First-principles data

Formula & Symmetry & Functional & Volume per atom [Å³ per atom] \\
\hline
PtPdSi$_{2}$ & P2$_{1}$/m, no. 11 & GGA-PBEsol & 15 \\